At the the study of doping limits (r²SCAN+rVV10, against HSE06's band edges) level, Ca8O7(O2) in Immm shows a p-type dopability limit above the valence band edge of -0.29 eV and an n-type Fermi-level limit below EC of 3.26 eV. According to the study of doping limits (r²SCAN, against HSE06's band edges), BiLu₇O₁₂ in C2/c has a p-type dopability limit above the valence band edge of 0.21 eV and an n-type Fermi-level limit below EC of 1.84 eV. According to the study of doping limits (r²SCAN, against HSE06's band edges), Hf₂N₂Te in Immm has a p-type dopability limit above the valence band edge of -0.68 eV and an n-type Fermi-level limit below EC of -0.12 eV. According to the study of doping limits (r²SCAN+rVV10, against HSE06's band edges), CdZn3S4 in P-43m has a p-type dopability limit above the valence band edge of -0.21 eV and an n-type Fermi-level limit below EC of 0.00 eV. At the the study of doping limits (r²SCAN+rVV10, against HSE06's band edges) level, In₂O₆Te in P321 shows a p-type dopability limit above the valence band edge of 1.47 eV and an n-type Fermi-level limit below EC of -1.34 eV. According to the study of doping limits (r²SCAN, against HSE06's band edges), rock-salt BaS in Fm-3m has a p-type dopability limit above the valence band edge of -0.07 eV, an n-type Fermi-level limit below EC of -1.53 eV and a larger of the doping-limit offsets EC − E_lim(n) and E_lim(p) − EV of -0.07 eV. According to the study of doping limits (r²SCAN, against HSE06's band edges), LaS₆Sb₃ in P2₁/c has a p-type dopability limit above the valence band edge of 0.62 eV, an n-type Fermi-level limit below EC of 0.90 eV and a min(n-type doping limit below CBM, p-type doping limit above VBM) of 0.62 eV. At the the study of doping limits (r²SCAN, against HSE06's band edges) level, Li2MgSiTe4 in Pmn21 shows a p-type dopability limit above the valence band edge of 0.59 eV, an n-type Fermi-level limit below EC of 1.00 eV and a min(n-type doping limit below CBM, p-type doping limit above VBM) of 0.59 eV. At the the study of doping limits (r²SCAN+rVV10, against HSE06's band edges) level, Se₂Sr₃Te in Immm shows a p-type dopability limit above the valence band edge of -0.46 eV, an n-type Fermi-level limit below EC of -1.35 eV and a larger of the doping-limit offsets EC − E_lim(n) and E_lim(p) − EV of -0.46 eV. According to the study of doping limits (r²SCAN+rVV10, against HSE06's band edges), AlPSeZn in Pmn2₁ has a p-type dopability limit above the valence band edge of 0.61 eV. At the the study of doping limits (r²SCAN, against HSE06's band edges) level, Mg3Al2Ge3P8 in P-4 shows a p-type dopability limit above the valence band edge of 1.00 eV, an n-type Fermi-level limit below EC of 0.76 eV and a min(n-type doping limit below CBM, p-type doping limit above VBM) of 0.76 eV. According to the study of doping limits (r²SCAN+rVV10, against HSE06's band edges), CaGaSe₄Y in Pnma has a p-type dopability limit above the valence band edge of 1.13 eV, an n-type Fermi-level limit below EC of 0.66 eV and a min(n-type doping limit below CBM, p-type doping limit above VBM) of 0.66 eV. At the the study of doping limits (r²SCAN, against HSE06's band edges) level, InSe₆Y₃ in Pnnm shows a p-type dopability limit above the valence band edge of -0.16 eV and an n-type Fermi-level limit below EC of 0.14 eV. At the the study of doping limits (r²SCAN, against HSE06's band edges) level, O₇Sb₂Zr in C2/c shows a p-type dopability limit above the valence band edge of 2.63 eV and an n-type Fermi-level limit below EC of 0.54 eV. At the the study of doping limits (r²SCAN, against HSE06's band edges) level, Al₂SiTe in I4̄2d shows a p-type dopability limit above the valence band edge of 0.49 eV and an n-type Fermi-level limit below EC of 0.06 eV. According to the study of doping limits (r²SCAN+rVV10, against HSE06's band edges), BeSe₂Zn in Pmn2₁ has a p-type dopability limit above the valence band edge of -0.83 eV and an n-type Fermi-level limit below EC of 1.02 eV. According to the study of doping limits (r²SCAN, against HSE06's band edges), HgLi₂S₂SiTe₂ in C2 has a p-type dopability limit above the valence band edge of 0.74 eV, an n-type Fermi-level limit below EC of 0.76 eV and a min(n-type doping limit below CBM, p-type doping limit above VBM) of 0.74 eV. According to the study of doping limits (r²SCAN, against HSE06's band edges), AsCa₅GeNaO₂ in Pmma has a p-type dopability limit above the valence band edge of -0.08 eV and an n-type Fermi-level limit below EC of 0.45 eV. According to the study of doping limits (r²SCAN, against HSE06's band edges), NiP₆Pt₂ in Pbca has a p-type dopability limit above the valence band edge of -0.73 eV. According to the study of doping limits (r²SCAN, against HSE06's band edges), AgAuNaO₄Ta in P2/c has a p-type dopability limit above the valence band edge of -0.54 eV and an n-type Fermi-level limit below EC of 1.08 eV. At the the study of doping limits (r²SCAN+rVV10, against HSE06's band edges) level, Na2InGaTe4 in I-42m shows a p-type dopability limit above the valence band edge of -0.17 eV and an n-type Fermi-level limit below EC of 0.02 eV. According to the study of doping limits (r²SCAN, against HSE06's band edges), Ag₂O₈Te₃ in P1̄ has a p-type dopability limit above the valence band edge of 1.29 eV. According to the study of doping limits (r²SCAN, against HSE06's band edges), O₆Si₂Zr in P3̄1m has a p-type dopability limit above the valence band edge of 1.19 eV and an n-type Fermi-level limit below EC of 0.22 eV. According to the study of doping limits (r²SCAN+rVV10, against HSE06's band edges), GaLiSe₃SiTe in P1 has a p-type dopability limit above the valence band edge of 0.94 eV, an n-type Fermi-level limit below EC of 1.26 eV and a min(n-type doping limit below CBM, p-type doping limit above VBM) of 0.94 eV. According to the study of doping limits (r²SCAN, against HSE06's band edges), Ge₁₅Si₂ in F4̄3m has a p-type dopability limit above the valence band edge of -0.20 eV and an n-type Fermi-level limit below EC of -1.05 eV. According to the study of doping limits (r²SCAN, against HSE06's band edges), CuInS₄Si in I4̄ has a p-type dopability limit above the valence band edge of 0.39 eV, an n-type Fermi-level limit below EC of 0.73 eV and a min(n-type doping limit below CBM, p-type doping limit above VBM) of 0.39 eV. At the the study of doping limits (r²SCAN+rVV10, against HSE06's band edges) level, Al₂LiMgSbTe₃ in Cm shows a p-type dopability limit above the valence band edge of 0.87 eV, an n-type Fermi-level limit below EC of 0.46 eV and a min(n-type doping limit below CBM, p-type doping limit above VBM) of 0.46 eV. At the the study of doping limits (r²SCAN+rVV10, against HSE06's band edges) level, rhombohedral K2Sn2O3 in R-3m shows a p-type dopability limit above the valence band edge of -0.74 eV and an n-type Fermi-level limit below EC of -0.02 eV. At the the study of doping limits (r²SCAN+rVV10, against HSE06's band edges) level, Li₂Se₂SiTe in Cmc2₁ shows a p-type dopability limit above the valence band edge of 0.62 eV, an n-type Fermi-level limit below EC of 0.70 eV and a min(n-type doping limit below CBM, p-type doping limit above VBM) of 0.62 eV. According to the study of doping limits (r²SCAN, against HSE06's band edges), CdO₅Sn₂ in Cmcm has a p-type dopability limit above the valence band edge of 1.26 eV and an n-type Fermi-level limit below EC of -1.41 eV. According to the study of doping limits (r²SCAN+rVV10, against HSE06's band edges), I₂O₉Zn₃ in R3 has a p-type dopability limit above the valence band edge of 1.65 eV. According to the study of doping limits (r²SCAN+rVV10, against HSE06's band edges), Al₇BeLi₃MgSb₄Te₈ in P1 has a p-type dopability limit above the valence band edge of 0.73 eV, an n-type Fermi-level limit below EC of 0.80 eV and a min(n-type doping limit below CBM, p-type doping limit above VBM) of 0.73 eV.